Calculated properties

[DFT-PBEsol] In2AsPO8 (space group #5): average electron effective mass = 0.67 mₑ
[PET-OMat-S (machine-learned potential)] NiCo3Sb3As5 (space group #6): enthalpy of formation = -0.20 eV atom⁻¹